hexagonal Mo1 N2 Ta1 in P$\bar{6}$, hexagonal was studied in DFT (PBEsol), where its formation energy equals -0.9 eV atom⁻¹. trigonal tin nitride in P31c, trigonal was studied in PBE+D3(BJ) (remark: doubtful: it includes the strain energy of another functional's geometry), where its formation energy equals 0.3 eV atom⁻¹. Within SevenNet-0 (machine-learned potential), CsCl-type lithium auride is found to have a formation energy of -0.5 eV atom⁻¹. Within rVV10, rhombohedral C3 Ge4 Si4 Sn3 in R3m, rhombohedral is found to have a formation energy of 0.4 eV atom⁻¹. rhombohedral Bi1 Ge2 Sb1 Se5 in R3m, rhombohedral was studied in rev-vdW-DF2, where its formation energy equals -0.3 eV atom⁻¹. Within vdW-DF-cx, tetragonal Nb1 O8 Rb3 in I$\bar{4}$2m, tetragonal is found to have a formation energy of -1.7 eV atom⁻¹. tetragonal Bi1 K2 Mg2 Sb1 in P4mm, tetragonal was studied in PBEsol+D3, where its formation energy equals -0.6 eV atom⁻¹. Within SevenNet-0 (machine-learned potential), tetragonal As1 K1 Pb1 in P4$_{2}$/mmc, tetragonal is found to have a formation energy of 0.0 eV atom⁻¹. Within PET-MAD-S 1.6+D3(BJ) (machine-learned potential), orthorhombic Se3 Te1 W2 in Imm2, orthorhombic is found to have a formation energy of -0.5 eV atom⁻¹. hexagonal Ag2 Ba2 P1 Sb1 in P$\bar{6}$m2, hexagonal was studied in MS2 (remark: doubtful: it includes the strain energy of another functional's geometry), where its formation energy equals -0.7 eV atom⁻¹. rhombohedral Al1 In1 N5 Sc3 in R3m, rhombohedral was studied in MACE-MPA-0 (machine-learned potential), where its formation energy equals -1.3 eV atom⁻¹. Within SCAN, TiSiO4 in Cmmm is found to have a formation energy of -3.1 eV atom⁻¹. CaCd2ZnO4 in P1 was studied in MACE-MPA-0 (machine-learned potential), where its formation energy equals -1.7 eV atom⁻¹. Within DFT (PBE), orthorhombic Mn1 Ni2 Zn1 in Pmmm, orthorhombic is found to have a formation energy of -0.2 eV atom⁻¹. Within DFT (PBE), trigonal C1 O8 Si3 in P3, trigonal is found to have a formation energy of -2.2 eV atom⁻¹. Within MACE-MPA-0 (machine-learned potential), KRbO8I2 in R-3m is found to have a formation energy of -0.9 eV atom⁻¹. Within PBE+D3(BJ), tetragonal Ca2 Cd1 F8 Sn1 in P4mm, tetragonal is found to have a formation energy of -2.9 eV atom⁻¹. Within r2SCAN meta-GGA, a 2D sheet of Hf1 S3 Se1 Zr1 (remark: doubtful: it includes the strain energy of another functional's geometry) is found to have a formation energy of -1.7 eV atom⁻¹. hexagonal Co2 S1 Se1 in P$\bar{6}$m2, hexagonal was studied in PET-OMat-S (machine-learned potential), where its formation energy equals -0.2 eV atom⁻¹. orthorhombic Ag2 Al4 Ir1 Ni1 in Pmm2, orthorhombic was studied in r2SCAN meta-GGA (remark: doubtful: it includes the strain energy of another functional's geometry), where its formation energy equals -0.4 eV atom⁻¹. Within LAK, tetragonal C1 Cd4 Cl4 in I4/mmm, tetragonal (remark: doubtful: it includes the strain energy of another functional's geometry) is found to have a formation energy of -0.6 eV atom⁻¹. Within DFT (PBE), monoclinic In1 N2 Sc1 in Pm, monoclinic (remark: doubtful: it includes the strain energy of another functional's geometry) is found to have a formation energy of -0.8 eV atom⁻¹. In the lab, SiO2 (alpha, P3121) shows a formation enthalpy of -910.94 kJ/mol (298 K). tetragonal silica in I4/mmm, tetragonal was studied in PBE+D3 (remark: doubtful: it includes the strain energy of another functional's geometry), where its formation energy equals -2.8 eV atom⁻¹. Within DFT (PBE), ZrMoCN in P3m1 is found to have a formation energy of -0.4 eV atom⁻¹.